DFT results

uncoated Cu2O(111) substrate, ordered monolayer of the carboxylic acid C13H26O2 (R-COOH → RCOO* + H*, R = dodecyl, H* on a surface anion), Γ = 3.23 molecules nm⁻², 1/cell by rev-vdW-DF2 (remark: not checked against measurements; a non-stoichiometric surface may be more stable; protons moved, so the layer isn't quite the equation's product; includes a rearrangement of the surface) → grafting energy per molecule from the vapour onto the ungrafted surface (favourable when negative) -2.41 eV, energy change per unit area on reaction of the gas with the uncoated surface (negative if energy is released) -7.8 eV/nm²
self-trapped holes (a peroxide at charge +2) in amorphous In-Ga oxide (In:Ga = 2:1), on atoms within a few Å of an O site at the top of the valence band, originally bonded to Ga at 1.86 Å, Ga at 1.87 Å, In at 2.15 Å, Fermi level at the conduction band minimum, against the perfect film by DD-PBE0 (remark: a learned potential made the glass; not checked against measurements, and a related check on crystals missed; a single hole may be bound too weakly; one site in one model; includes a lasting rearrangement of the glass) → E^f (q = +1) 2.09 eV
Ru(cyclo-CCHCHCHCH)* → Ru* + cyclo-CCHCHCHCH* on Ru(0001) by non-spin-polarized r2SCAN+rVV10//rev-vdW-DF2 (remark: the same calculation in rev-vdW-DF2 missed its lab check; these minima needn't be the lowest) → forward reaction barrier relative to the local minimum directly before the TS 0.894 eV, reverse barrier from the local minimum just after the transition state 0.205 eV
surface reaction AlH(CH2CHCH2)_ads → Al(CH2CHCH2)_ads + H_ads on NiAl(110), Al/Ni termination by rev-vdW-DF2 (remark: this method missed its lab check) → intrinsic activation energy of the surface step, from the adsorbed reactant 0.10 eV
(100) facet of polar orthorhombic Hf0.5Zr0.5O2 (space group Pca21), polar axis c, with water at a chemical potential of -1.5 eV from a free molecule's energy at 0 K, lowest termination found by r2SCAN+rVV10 (remark: not checked against measurements) → water coverage 3.9 H2O per nm²
wurtzite Al0.67Sc0.33N with substitutional Ca on 6.25% of cations, charge-compensated by N vacancies on 2.08% of the N sublattice, 0 GPa, Al29Sc16Ca3N47 quasirandom supercell, single configuration by r2SCAN+rVV10 (remark: not checked against measurements) → unit-cell edge length a 3.316 Å, c-axis lattice parameter 4.969 Å
Gd/Ta co-doped tetragonal Hf0.5Zr0.5O2 (P42/nmc) with 12.5% Gd and 12.5% Ta on the cation sites, 0 GPa, Hf12Zr12Gd4Ta4O64 quasirandom supercell, single configuration by DFT (LDA) (remark: not checked against measurements; 4f levels left out) → calculated VBM–CBM gap (counting any defect levels) 3.74 eV
diamond cubic elemental silicon, N at an interstitial site, charge +1, atom: N with 3 Si at 1.70 to 1.78 Å, part of the defect by r2SCAN ΔSCF (remark: such values missed their lab check; one k-point can split like atoms by about 0.3 eV) → N 1s BE shift referenced to the nitrogen-on-silicon defect with charge -1 0.59 eV, initial-state contribution to the N 1s core-level shift relative to substitutional N on the Si site in charge state -1 0.28 eV, N 1s XPS shift due to final-state effects (referenced to nitrogen substituting for silicon in the -1 charge state) 0.31 eV
W(100) slab with a single N-for-W substitution at 4.6 Å depth, structural relaxation displaces nitrogen from the site by rev-vdW-DF2 → height of N relative to the top atomic plane of the clean surface -3.12 Å, off-center displacement of N 1.53 Å, closest nitrogen–tungsten contact distance 2.08 Å, partial charge on N from Bader analysis -1.42 e, maximum host-atom displacement Δr_max 0.44 Å
monoclinic ordered In0.125Al0.875N [Cm], Ti-on-Al substitution, atomically ordered alloy, substitution at the 4b Wyckoff site, 4 neighbouring N atoms, average site–N distance 1.90 Å by r2SCAN with HSE06 band edges (remark: less sure for a partly filled d or f shell; the host's gap may be too narrow; this method missed its lab check) → charge-state transition level (+1/0) referenced to the VBM 3.60 eV, charge-state transition level (+1/0) under the CBM 0.93 eV
rocksalt lutetium monosulfide, r²SCAN geometry by r2SCAN + SOC + Boltzmann transport with a constant mean free path (remark: the same calculation in r2SCAN missed its lab check) → effective carrier density derived from the magnitude of the averaged Hall coefficient at 295 K 3.40 ×10²² cm⁻³, Hall mobility at 295 K normalized to a 1 nm mean free path 1.93 cm2/V·s
rutile-phase TiO2, (110) film strained 50% of the way to the lattice of IrO2, space group Cmm2 by r2SCAN+rVV10 (remark: not checked against measurements) → fraction of O character at the top of the valence band 0.99, Ti-projected weight of the conduction band edge 0.96
a-Al2O3 with a surface OH coverage of 7.2 per nm², trimethylindium adsorbed, in-plane cell area 1.11 nm² by transition-state theory on HSE06-D3(BJ)//r2SCAN+rVV10 (remark: not checked against measurements; includes a surface proton's move; one patch of a glass that a learned potential made; the slab has a lower form) → Ea(molecular desorption, 250 °C) in the Arrhenius rate law 1.24 eV, decadic logarithm of the molecular desorption rate constant in s⁻¹ at 150 °C 3.2, decadic logarithm of the molecular desorption rate constant in s⁻¹ at 250 °C 6.1, decadic logarithm of the molecular desorption rate constant in s⁻¹ at 350 °C 8.0, decadic logarithm of the molecular desorption rate constant in s⁻¹ at 450 °C 9.3
surface reaction CH3CH2CH2_ads → CH3CHCH2_ads + H_ads on CoSi(100), Co/Si termination by harmonic transition-state theory on RPBE//rev-vdW-DF2 → log10 kf(200 °C) in s⁻¹ 6.1, log10 kf(300 °C) in s⁻¹ 7.4, log10 kf(400 °C) in s⁻¹ 8.3, lg(k_rev/s⁻¹) at 300 °C, site-normalised, unit coverages 7.6
Mo(110) surface with a 1/2 ML (2×1) oxygen overlayer in threefold sites, Si atom (bonded to 3 H and N; Si-N 1.75 Å) of intact adsorbed trisilylamine, at a coverage of 0.89/nm² by r2SCAN on r2SCAN+rVV10 geometries (remark: at best metastable, as a reacted form is lower) → ground-state q_Bader(Si) 2.73 e, final-state partial charge on Si from Bader analysis, including the charge of the core hole 1.99 e, Bader electrons gained by the adsorbate upon core-hole creation (overestimates the charge transfer) 0.45
product complex (PC) for MoF6 + N2H4 → Mo(NH2NH)F5 + HF (protolysis, gas phase), spin singlet by ωB97X-D3(BJ) → entropy relative to the separated reactants at 298 K and 1 bar -138.5 J/(mol K), sum of Hirshfeld atomic charges Σq over the fragment from reactant 1 -0.36 e
gas-phase dissociation Ir(EtCp)(CO)2 → Ir(EtCp)(CO) + CO by r2SCAN-D4//ωB97X-D3(BJ) (remark: not checked against measurements; a ground state's spin is unsure) → bond dissociation energy D_0 3.10 eV
amorphous-phase FeSi2, melt-quenched, begun with parallel moments, atoms at rest, two spin channels in parallel by PBEsol + Kubo-Greenwood (remark: this method missed its lab check on glasses; spin mixing could raise it; the true value may be far higher, owing to localization; it may even be an insulator; such Si-rich glasses come out far too low; functionals differ widely on it; a learned potential made the glass) → ρ_res 780 micro-ohm cm
α-cristobalite SiO2(101) with 4.9 single silanols per nm², reaction O-H* + SiMe3(NMe2) + NH3 → O-SiMe3* + HNMe2 + NH3 (first ligand exchange), 1.63 nm² cell by ωB97M-V//r2SCAN+rVV10 (remark: not checked against measurements) → E_coads of both molecules before reaction, negative = bound -1.54 eV, reaction energy from separated reactants to separated products -0.92 eV, reaction energy at the most stable site found, from separated reactants to separated products -1.03 eV, energy of the adsorbed products relative to the separated reactants, before desorption -2.11 eV, overall ΔE for desorbing the two volatile by-products 1.19 eV
cubic titanium(III) nitride [Fm-3m], H at an interstitial site, energetically preferred site, H with 4 Ti and 4 N neighbors by DFT-r2SCAN → shortest hydrogen-titanium distance 1.80 Å, shortest hydrogen-nitrogen distance 1.96 Å, separation of the hydrogen atom from the closest ideal H-neighboring nitrogen lattice site 1.84 Å
gaseous Ge(NH2)⁻, triplet, anion of: amidogermanium by ωB97X-D3(BJ) → zero-point energy 0.649 eV
amorphous indium zinc oxide with an atomic In:Zn ratio of 1:2, O vacancy (charge +1) by HSE06 on r2SCAN geometries (remark: not checked against measurements; a learned potential made the glass; such forms are almost never the stable ones; most sites may ionize in a larger cell; some sites aren't minima in HSE06) → square root of the second central moment of the full In, Ga and H EPR hyperfine pattern (mean over 17 sites) 201.6 mT, narrowest overall EPR linewidth (standard deviation) from In, Ga and H hyperfine interactions across 17 sites 14.1 mT, square root of the second central moment of the full In, Ga and H EPR hyperfine pattern, maximum over 17 sites 406.4 mT, 1σ dispersion across 17 sites of the root-mean-square width of the complete electron paramagnetic resonance spectrum from In, Ga and H hyperfine couplings 109.2 mT
gas-phase reaction Si(CH3)3(OCH3) + Si(OH)2(OSiH3)2 → Si(CH3)3(OSi(OH)(OSiH3)2) + CH3OH, second reactant: a molecular model of a geminal silanol; surface modeled: silica by r2SCAN-D4//ωB97X-D3(BJ) (remark: not checked against measurements) → enthalpy change of the reaction at 298 K -23.5 kJ mol⁻¹
gaseous Hf(NEt2)2, name: bis(diethylamido)hafnium by ωB97M-V without VV10//ωB97X-D3(BJ) (remark: not checked against measurements) → static electronic polarizability (αxx + αyy + αzz)/3 29.4 Å³
F-terminated m-HfO2(-111) (18.3 F nm⁻²), N atom (bonded to 2 C and Si, and to Hf of the surface; one of 2 alike) of intact adsorbed SiMe2(NMe2)2, at a coverage of 0.76/nm² by HSE06 ΔSCF on r2SCAN+rVV10 geometries (remark: its lab check passed, but had no case like this; the surface is metastable, as it has a lower form; a bond of the surface opens) → N 1s BE (vs. E_vac of the adsorbate-free surface, one-point calibration to experiment) 406.73 eV
a-Ta2O5 with a surface OH coverage of 4.7 per nm², reaction Ru(tmm)(CO)3 → Ru(tmm)(CO)2* + CO (Ru(tmm)(CO)3 = tricarbonyl(trimethylenemethane)ruthenium) at a full inhibitor layer of (dimethylamino)trimethylsilane (bound by SiMe3(NMe2) + H* → SiC3H9* + C2H7N; 3.9 per nm²), 1.27 nm² slab cell, gas phase at 10 Pa by transition-state theory on optB88-vdW//r2SCAN+rVV10 (remark: not checked against measurements; from a constrained structure, not a true saddle; one patch of a glass that a learned potential made; the final products' energy is unknown; the slab has a lower form; with estimated vibrations) → log10 of the net turnover frequency in s⁻¹ at 150 °C, neglecting competing reactions -66.4, log10 of the net turnover frequency in s⁻¹ at 250 °C, neglecting competing reactions -53.9, log10 of the net turnover frequency in s⁻¹ at 350 °C, neglecting competing reactions -45.4
the gas-phase dissociative electron attachment e⁻ + CH2(SiMe3)2 → (CH3)2SiCH2Si(CH3)3 + CH3⁻, parent molecule: bis(trimethylsilyl)methane by B2GP-PLYP-D3(BJ)//ωB97X-D3(BJ) (remark: not checked against measurements) → thermochemical onset at 0 K 3.87 eV
H in-diffusion saddle point for the Si termination of Mo3Si(110), between the most stable absorbed states of H at depths ≤ 2.15 Å and 2.15–4.3 Å, at 1.5 atoms/nm² by rev-vdW-DF2 → smaller of the two hydrogen normal-mode frequencies transverse to the reaction path with the host immobilized 1361 cm^-1, upper transverse-mode frequency of hydrogen in the rigid-lattice approximation 1764 cm^-1
HfI4 adsorbed on Ir(111), with a quarter layer of O in fcc hollows (2×2), coverage 0.98 per nm², intact by r2SCAN+rVV10 (remark: partly dissociated, with a bond stretched by over 18%; at best metastable, as a reacted form is lower in r2SCAN+rVV10; a bond of the surface opens) → net QTAIM charge of the adsorbate 1.16 e, Δφ upon adsorption -0.27 eV
Cl⁻ coordination to aqueous [Co(H2O)6]²⁺ forming [CoCl(H2O)5]⁺ and releasing H2O by r2SCAN-D4/SMD//B3LYP-D4 with 12 explicit outer waters (remark: the same calculation in ωB97M-V/SMD missed its lab check; the method's mean absolute error on like measurements is 1.9 log units) → base-10 logarithm of the binding constant K at 25 °C 1.3
baddeleyite-type (P21/c) Hf0.5Zr0.5O2 with Ca substituting 3.12% of the cations, dopant-compensating vacancies on 1.56% of the O sites and additional uncompensated vacancies on 3.12% of the O sites, 0 GPa, Zr16Hf15CaO61 quasirandom supercell, single configuration by DFT-PBEsol (remark: not checked against measurements; the gap is narrow, which makes responses unsure) → mean static k value at fixed strain 22.7, mean high-frequency relative permittivity 5.97, minimum principal static dielectric constant (clamped, constant strain) 17.1, ε2^S (static, ε1^S ≤ ε2^S ≤ ε3^S, principal values) 21.0, highest principal static k value at fixed strain 29.9
gaseous HfPh(OMe)2, name: dimethoxo(phenyl)hafnium by ωB97M-V//ωB97X-D3(BJ) (remark: not checked against measurements) → AIE (cation rearranges) 5.61 eV